Within DFT (PBEsol), a thortveitite-type Y2Si2O7(110) slab (t_film = 16.1 Å) is found to have a mean NN distance of 1.740 Å, a distance between the top and bottom atomic planes of the slab of 15.02 Å and a separation of the closest pair of atoms of 1.619 Å.
Within DFT (PBE), a Li2AuNiO4(100) slab (I-4m2) (t_film = 8.6 Å) is found to have an E_vac − EF of 5.04 eV.
An In_Sn center (8-fold site) in Sn2Ge2SeTe3 (Pm) (1 in every 8 substituted) was studied in DFT-LDA, where its computed width of the largest electronic gap close to EF equals 0.250 eV and its computed HOMO-LUMO gap equals 0.000 eV.
CsPbBrCl2 perovskite (P4/mmm) was studied in r2SCAN meta-GGA, where its mean atomic volume equals 38.3 Å3/atom.
Within DFT (PBE), a Ni2SSe(11-20) slab (P-6m2) (t_film = 3.6 Å) is found to have a D(E) averaged from about 0.2 eV below to about 0.2 eV above EF of 1.094 states/eV per atom.
Within DFT (PBEsol), a neutral H_i center in MgZn5Se3Te3 (P3m1) (36-site supercell, all Δμ = 0 relative to the elemental phases) is found to have an energy of formation of 0.96 eV.
Sn2Ge2SeS2Te (Pm) was studied in DFT-LDA, where its bulk elastic modulus equals 39 GPa.
In3Ga2P2As3 (R3m) was studied in DFT (PBEsol), where its elastic stiffness coefficient c33 equals 126.5 GPa, its elastic stiffness coefficient c44 equals 22.47 GPa, its Poisson's ratio (Voigt–Reuss–Hill average) equals 0.301 and its theoretical Vickers hardness (Hv, empirical model) equals 4.317 GPa.
Within DFT (PBE), ε-AuSn2 is found to have a D(E) averaged from about 0.4 eV below to about 0.4 eV above EF of 0.397 states/eV per atom.
Within rev-vdW-DF2, a neutral Te vacancy in NbWS3Te (P3m1) (under +0.8% of biaxial strain in the (0001) plane (on the ordered crystal's own axes), 24-atom cell) (remark: doubtful) is found to have a D(E) averaged from about 0.4 eV below to about 0.4 eV above EF of 0.454 states/eV per atom.
Within DFT (PBE), a neutral v_Zr center in HfZrCN (Pmn21) (calculated in a cell of 32 atoms) is found to have an average outward displacement of the defect's nearest neighbors of 0.105 Å and a largest displacement of a host atom of 0.159 Å.
In3GaSe4 (Pm) was studied in PBE+D3(BJ), where its computed Eg equals 0.35 eV.
Within DFT (PBE), Hf2TeSe3 (P3m1) (remark: doubtful: it includes the strain energy of another functional's geometry) is found to have a formation energy referenced to the P-3m1 phases of HfSe2 and HfTe2 of 4.004 meV atom⁻¹.
a Mn2SiGe(100) slab (P21) (t_film = 4.6 Å) was studied in PET-OMat-S (machine-learned potential), where its surface energy equals 1.43 J/m^2.
Cd substituting for Li in antifluorite Li2S (Fm-3m) (1 in 32) was studied in PET-OMat-S (machine-learned potential), where its substitutional energy equals 2.37 eV.
Within DFT (PBE), the (110) surface of CsCl-type CoSi (Pm-3m) (7.8 Å film) is found to have a D(E) averaged from about 0.2 eV below to about 0.2 eV above EF of 0.602 states/eV per atom, a spin polarization ratio near the Fermi energy of 7.69 % and a maximum site-projected spin moment of 0.464 μB.
Within DFT (PBEsol), Zn substituting for In in InGa2AlO6 (R3) (1 in 4) is found to have a computed width of the largest electronic gap close to EF of 2.692 eV and a computed HOMO-LUMO gap of 0.000 eV.
Within DFT (PBEsol), KRbMg4As2S2 (C222) is found to have a conduction-band effective mass of 0.16 mₑ.
Within WC, a Ga2AlAs3(11-20) slab (P3m1) (t_film = 6.0 Å) is found to have an ionisation energy of 5.11 eV.
A sheet of Zn3PbSi2Cl18 was studied in DFT (PBEsol) (remark: doubtful: the cell and its end members may not have kept one structure), where its mixing enthalpy ΔH_mix with respect to ZnPbCl6 and ZnSiCl6 in the same 2D structure equals 0.722 meV atom⁻¹.
A P_N center (next to 3 Hf and 3 Zr) in HfZr2CN2 (P3m1) (12.5% P-doped) was studied in DFT (PBE), where its D(E) averaged from about 0.4 eV below to about 0.4 eV above EF equals 0.290 states/eV per atom.
a CoNiGe2(100) slab (Pmn21) (t_film = 5.1 Å) was studied in DFT (PBE), where its surface energy equals 1.56 J/m^2.
an Al(001) slab (t_film = 10.1 Å) was studied in DFT-LDA, where its E_vac − EF equals 4.45 eV. Experiment gives it a work function of 4.41 eV (fcc, (001) face).
Within DFT (PBEsol), MgZn2O3 (P3m1) is found to have a ΔEf of -1.86 eV atom⁻¹.